O on C's site with added H near the interface of nitrided SiO2 on the polar faces of 4H-SiC, 3.3 Å into the 4H-SiC from interface 1, the Si face, (0001), of 4H-SiC against nitrided SiO2 | HSE06 (remark: one site in one model; shallow levels aren't counted) | equilibrium charge state for E_F = E_VBM of 4H-SiC 3 e | equilibrium charge state at E_F = E_C in 4H-SiC -1 e